Simulation summary

| compound | system | functional | remark | quadrupole coupling C_Q of ¹⁷O [MHz] |
|---|---|---|---|---|
| amorphous In-Ga-Zn oxide (In:Ga:Zn = 4:1:1) | O atom (bonded to 3 In and 1 Zn; 3.00 Å from the defect) at an O vacancy (charge +2; the missing O was bonded to 3 In and 1 Ga; nearest metals Ga at 2.1 Å, In at 2.5 Å, In at 2.5 Å, In at 2.6 Å and Zn at 2.8 Å) | LAK on r2SCAN geometries | such values missed their lab check; a learned potential made the glass | 2.67 |